Simulation summary

GGA-PBEsol run on Hf2Sn2S7Te (Cm), at 2 GPa finished: average volume per atom = 22.7 A^3/atom
PET-OMat-S (machine-learned potential) run on cadmium manganese telluride (CdMnTe2) (Cm), -0.75% axial strain in the [010] direction finished: average volume per atom = 34.0 A^3/atom